Computed values

Zn3S2Te (R3) was studied in GLLB-SC, where its theoretical band gap equals 2.01 eV.
As measured, bulk Co (A1, Fm-3m) has a band gap of 0 eV (metallic, no gap). The (0001) face of dhcp Co (13.9 Å slab) was studied in GGA-PBEsol, where its theoretical band gap equals 0.00 eV.
Within PBE0@PBE, ordered GaSb0.5P0.5 (P-4m2) is found to have a theoretical band gap of 1.36 eV.
Within GGA-PBEsol, MoWVSi6 (Fmm2) is found to have a theoretical band gap of 0.00 eV.